Simulation summary

At the r²SCAN level, HoIrF7 in #4 (remark: 4f levels left out) shows a computed smallest valence-to-conduction band separation at the same k-point of 0.57 eV and a computed band gap with SOC of 0.59 eV.

According to r2SCAN+rVV10, TiICl3 in #11 has a b-axis hole effective mass of 0.45 m0 and an effective hole mass along a direction 16° from the a axis of 11 m0.

According to r²SCAN, B2 TiFe has a Bader volume averaged over Ti sites of 9.4 Å³ and a Bader volume averaged over Fe sites of 16.0 Å³.

According to r²SCAN, TbNiB4 in I4/mmm has an imaginary part of the interband dielectric function at 0.5 eV of 46, an imaginary part of the interband dielectric function at 0.75 eV of 40, an imaginary part of the interband dielectric function at 1 eV of 22, an imaginary part of the interband dielectric function at 1.25 eV of 22, an imaginary part of the interband dielectric function at 1.5 eV of 21 and an imaginary part of the interband dielectric function at 2 eV of 16.

According to r²SCAN, Rh3SnBi2 in #63 has a Bader volume averaged over Rh sites of 19.1 Å³, a Bader volume averaged over Sn sites of 19.4 Å³ and a Bader volume averaged over Bi sites of 22.7 Å³.

At the r2SCAN+U level, CoMnB2O5 in #2 shows a mean Bader charge on cobalt atoms of 1.46 e, a mean Bader charge on manganese atoms of 1.58 e, a mean Bader charge on boron atoms of 2.42 e and a mean Bader charge on oxygen atoms of -1.57 e.

According to r²SCAN, Zn5Ga7 in #12 has a reflectivity at 450 nm of 91 %, a reflectivity at 550 nm of 90 %, a reflectivity at 633 nm of 90 % and a reflectivity at 650 nm of 90 %.

According to r²SCAN, Au2PdAl in #63 has a bare conduction-electron plasma energy Ep of 6.06 eV, an unscreened plasma energy (minimum over polarisation directions) of 5.82 eV, a LSPR quality factor −ε′/ε″ (λ = 633 nm) of 0.59, a solar energy absorption of an opaque layer of 32 %, a visible transmittance T_vis at a film thickness of 10 nm of 29 % and a bandwidth of hyperbolic dispersion of 0.00 eV.

At the r²SCAN level, Zr3Ir2Au3 in #189 shows a nearest-neighbour Zr–Ir distance of 2.74 Å and a shortest Au–Au distance of 2.88 Å.

According to r2SCAN+U, Cs2CrCl5·4H2O in #15 has a second-order elastic constant C46 of 1.4 GPa.

According to r2SCAN shifted to the HSE06 gap, La4Ti3O8S4 in #5 has a computed blueshift of the absorption onset from the bandgap of 0.57 eV, a direct-transition absorption onset at α = 10 × 10⁴ cm⁻¹ of 3.61 eV, an α_direct at λ = 589 nm of 0.00 per μm and an ideal PCE at 0.5 μm absorber thickness (direct transitions only) of 7.6 %.

At the r²SCAN level, La5Sc4 in #139 shows a La 5d orbital occupancy per atom of 2.5, an occupied La 5d band center relative to the Fermi level of -0.96 eV, a La 4f orbital occupancy per atom of 0.1, an occupied La 4f band center relative to the Fermi level of -0.55 eV, a Sc 3d orbital occupancy per atom of 1.6 and an occupied Sc 3d band center relative to the Fermi level of -0.76 eV.